| compound | system | theory | remark | result |
|---|---|---|---|---|
| Si(100)-(2×1), with one Br on each dimer atom | one impact of a neutral 25 eV Kr atom, incident along the normal, on a line that passes 0.93 Å from Br 2.1 Å above the top and 0.70 Å from Si at the top, slab at 0 K, depths below the host's highest atom, negative above it | r2SCAN molecular dynamics | one trajectory, not a mean | projectile kinetic energy Ek at time 1.3 fs 25.02 eV; projectile kinetic energy Ek at time 9.8 fs 24.98 eV; projectile kinetic energy Ek at time 18.4 fs 24.42 eV; projectile kinetic energy Ek at time 27.3 fs 20.92 eV; projectile kinetic energy Ek at time 37.7 fs 10.42 eV; projectile kinetic energy Ek at time 53.6 fs 7.13 eV |
| (100)-oriented Ge slab with a 2×1 reconstruction and every dimer atom singly terminated by Cl | one impact of a neutral 25 eV Ar atom, normal-incidence trajectory, lateral offset 0.71 Å from Ge (2.6 Å below top) and 1.29 Å from Ge (4.0 Å below top), T = 0 K, depths from the top host atom (positive into the slab) | r2SCAN molecular dynamics | one trajectory, not a mean | projectile kinetic energy Ek at time 1.2 fs 25.03 eV; projectile kinetic energy Ek at time 7.1 fs 24.97 eV; projectile kinetic energy Ek at time 13 fs 24.57 eV; projectile kinetic energy Ek at time 19 fs 23.57 eV; projectile kinetic energy Ek at time 25.2 fs 22.61 eV; projectile kinetic energy Ek at time 31.4 fs 22.83 eV |